Calculated properties

Calculations on a cubic Xe(100)/cubic CsF(100) stack with r²SCAN+rVV10 with HSE06 band edges yield a VBO (film − the substrate) of -0.996 eV and a CBO (film − the substrate) of -1.37 eV.
Calculations on tetragonal TeO2(100) with a cubic SrO(100) overlayer with r²SCAN+rVV10 yield a work of separation W_sep of 0.920 J/m^2, a shortest nearest-neighbour distance across the interface of 1.92 Å and a dipole-induced potential shift at the interface of -1.42 eV.
With an estimate of the branch point (r²SCAN+rVV10), we obtain for tetragonal MgHgTe2 (I-42d) a branch-point energy relative to the valence band maximum of 0.98 eV.
With r²SCAN+rVV10 with HSE06 band edges, we obtain for a cubic BaF2(111)/trigonal SrMg2As2(0001) stack a VBO (film − the substrate) of -6.22 eV and a CBO (film − the substrate) of 0.760 eV.
With r²SCAN+rVV10, we obtain for cubic SrO(100) with a hexagonal LaCu2(0001) overlayer, lattice match 2 a shortest nearest-neighbour distance across the interface of 2.06 Å and a dipole-induced potential shift at the interface of 2.82 eV.
With r²SCAN+rVV10, we obtain for cubic Li2S(110) with a cubic NaF(100) overlayer a work of separation W_sep of 0.302 J/m^2, a shortest nearest-neighbour distance across the interface of 1.93 Å and a dipole-induced potential shift at the interface of -1.80 eV.
With r²SCAN+rVV10 with HSE06 band edges, we obtain for a cubic LiCl(100)/cubic CaO(100) stack a VBO (film − the substrate) of -1.67 eV and a CBO (film − the substrate) of 0.916 eV.
Calculations on Rh(001) on top of Sr2TiO4(001) with r²SCAN+rVV10 with HSE06 band edges yield an E_c − E_F at the interface of 0.848 eV.